When Pd2Se2IBr3 (space group Pm) is calculated with rev-vdW-DF2, the V/N is 26.1 Å^3/atom.

We ran HSE06 on Pd1 Se2 Te3 (space group No. 10) (remark: doubtful: the cell and its end members may not have kept one structure) and found that its E_mix (ref. PdTe5 and PdSe5, both P2/m) is -35.66 meV/atom.

When C1 N4 Nb2 Ta3 (space group No. 156) is calculated with HSE06 (remark: doubtful: it includes the strain energy of another functional's geometry), the enthalpy of formation is -1.10 eV atom⁻¹.

We ran rVV10 on C2 F4 Lu3 Sc1 (space group No. 8) and found that its V/N is 14.6 Å^3/atom.

When Co3 Mo2 Ti3 V3 W1 (space group No. 44) is calculated with HSE06, the enthalpy of formation is -0.04 eV atom⁻¹.

When Mg2 S3 Se1 Zn2 (space group No. 156) (+2% uniaxial strain parallel to [11-20]) is calculated with r2SCAN (remark: without LO-TO splitting), the highest optical phonon frequency at Γ is 386 cm-1.

We ran PET-MAD-S 1.6 (machine-learned potential) on As4 Ga3 In2 Sb1 (space group No. 119) and found that its arithmetic mean of the Voigt and Reuss shear moduli is 30.55 GPa, its aggregate Young's modulus Y (VRH) is 77.65 GPa, its stiffness matrix element C11 is 102.4 GPa, its stiffness matrix element C12 is 24.44 GPa, its stiffness matrix element C13 is 41.70 GPa and its stiffness matrix element C33 is 87.56 GPa.

We ran HSE06 on Fe2 Ni1 Te3 (space group No. 167) and found that its DOS within ~0.4 eV of EF is 0.350 states/eV per atom.

When Al1 Ga1 Y2 (space group No. 225) is calculated with HSE06, the DOS within ~0.2 eV of EF is 0.344 states/eV per atom, the ⟨vF⟩ is 4.970 10⁵ m/s, the arithmetic mean of the Voigt and Reuss shear moduli is 38.22 GPa, the aggregate Young's modulus Y (VRH) is 95.80 GPa, the stiffness matrix element C11 is 87.58 GPa and the stiffness matrix element C12 is 53.28 GPa.

When Al1 Cu1 Se4 Si1 (space group No. 82) is calculated with r2SCAN, the V/N is 23.3 Å^3/atom.

When Ge1 Sb1 Te3 (space group No. 160) is calculated with LDA (remark: without LO-TO splitting), the highest optical phonon frequency at Γ is 182 cm-1.

We ran PBEsol on Ba2 Fe1 Hf1 O6 (space group No. 225) and found that its DOS within ~0.2 eV of EF is 0.400 states/eV per atom, its spin polarization ratio near the Fermi energy is -99.93 % and its highest spin moment of any atom is 1.607 μB.

We ran HSE06 on Ba1 Ca1 Cs2 Se4 Zn1 (space group No. 8) ((010) plane strained biaxially by +3%) and found that its calculated Eg is 2.50 eV.

We ran r2SCAN on B8 Nb1 V1 (space group No. 12) and found that its shortest V–X distance (X in the first shell) is 2.163 Å and its longest center-to-vertex distance in the V coordination polyhedron is 2.322 Å.

When Mg1 Nb2 Ru3 (space group No. 123) is calculated with PBEsol, the enthalpy of formation is -0.28 eV atom⁻¹.

When AgZnGaAl2 (space group I4mm) (on the lattice of MgZnGaAl2) is calculated with PBEsol, the ρ0 × λ (∥ c) is 17.30 10⁻¹⁶ Ω m².